First-principles data

Within HLE17, CsHO (100) [Pnma] (11.0 Å thick film) is found to have a calculated Eg of 3.67 eV. The (110) surface of CoAg2Al2 [I4mm] (14.6 Å film) was studied in optB88-vdW (remark: doubtful: it includes the strain energy of another functional's geometry), where its specific surface energy equals 1.30 J/m2. Within DFT-PBEsol, AgGaSr₂ (110) [P4/mmm] (5.4 Å thick film) is found to have a work function Φ of 2.61 eV. A thin (100)-oriented layer of FeGe₂ (around 9 Å in thickness) was studied in HISS, where its DOS within ~0.2 eV of EF equals 0.317 states/eV per atom, its spin polarisation near the Fermi level equals 7.77 % and its largest on-site spin moment equals 2.703 μ_B. F₆KOs (11-20) [R-3] (7.5 Å thick film) was studied in optPBE-vdW (remark: doubtful: it includes the strain energy of another functional's geometry), where its specific surface energy equals 0.22 J/m2. Al₂AsInP₂ (100) [I-4m2] (6.0 Å thick film) was studied in DFT-HSE06, where its calculated Eg equals 1.05 eV. A two-dimensional (2D) nanosheet of Br₂NbS₂ [C2/m] (layer count 1) was studied in r²SCAN+D3(BJ), where its E_vac − E_CBM equals 4.00 eV. A neutral Rb vacancy (site 1 of 3) in CsRb3Cd2Sn2 [Pm] (32-atom cell) was studied in B1WC (remark: doubtful: the k-mesh, or the interpolation on it, may be too coarse), where its calculated max. energy gap near EF equals 0.311 eV. Within DFT-PBEsol, the Ga(Zn) defect (4-fold site) in Au₂SrZn₂ [Cmme] (1 out of 12) is found to have a lattice parameter a of 6.447 Å, a b-axis length of 6.440 Å, a unit-cell edge length c of 10.03 Å, a mean dopant-site bond length (CN = 4) of 2.588 Å and a relative change in volume per atom of 0.016 %. AgMnZn [P4/nmm] was studied in DFT-PBEsol, where its lattice parameter a equals 2.779 Å, its unit-cell edge length c equals 10.44 Å, its mass density equals 9.398 g/cm^3, its average nearest-neighbor distance equals 2.532 Å and its smallest interatomic separation equals 2.277 Å. The Zr(Ti) defect in Fe₄MgTi [F-43m] (1 out of 4) was studied in DFT-r2SCAN (remark: doubtful), where its DOS within ~0.4 eV of EF equals 0.772 states/eV per atom, its spin polarisation near the Fermi level equals -51.29 %, its total spin magnetic moment of the cell equals 30.73 μ_B and its largest on-site spin moment equals 2.532 μ_B. The (001) surface of K2TlCl3 [Immm] (6.7 Å film) was studied in HISS, where its E_vac − E_VBM equals 5.84 eV.